Calculated properties

- GaAs–AlAs heterointerface, pseudomorphic on In0.125Al0.875As(001): HSE06 with spin–orbit coupling conduction band offset ΔE_c (positive if lower in GaAs) 0.173 eV, valence band offset ΔE_v (positive if lower in AlAs) 0.602 eV, calculated energy gap of GaAs 1.14 eV, calculated energy gap of AlAs 1.91 eV; vs measured: the interface of GaAs with AlAs: conduction band offset 0.29 eV (AlAs's edge is the higher, 300 K), valence band offset 0.44 eV (in size, photoemission)
- AlGaP (75% Al)–AlAsP (18.75% P) heterointerface, pseudomorphic on GaAs(001): HSE06 with spin–orbit coupling conduction band offset ΔE_c (positive if lower in Al0.75Ga0.25P) 0.223 eV, valence band offset ΔE_v (positive if lower in AlAs0.8125P0.1875) -0.112 eV, calculated energy gap of Al0.75Ga0.25P 1.85 eV, calculated energy gap of AlAs0.8125P0.1875 1.96 eV
- CdS0.5625Se0.3125Te0.125–HgCdS (6.25% Hg) heterointerface, pseudomorphic on InP(001): HSE06 with spin–orbit coupling conduction band offset ΔE_c (positive if lower in CdS0.5625Se0.3125Te0.125) -0.0500 eV, valence band offset ΔE_v (positive if lower in Hg0.0625Cd0.9375S) 0.543 eV, calculated energy gap of CdS0.5625Se0.3125Te0.125 1.47 eV, calculated energy gap of Hg0.0625Cd0.9375S 1.96 eV
- GaAsSb (50% Sb)–Al0.25Ga0.75As0.125Sb0.875 heterointerface, pseudomorphic on InAs(001): HSE06 with spin–orbit coupling conduction band offset ΔE_c (positive if lower in GaAs0.5Sb0.5) 0.515 eV, valence band offset ΔE_v (positive if lower in Al0.25Ga0.75As0.125Sb0.875) 0.0279 eV, calculated energy gap of GaAs0.5Sb0.5 0.299 eV, calculated energy gap of Al0.25Ga0.75As0.125Sb0.875 0.842 eV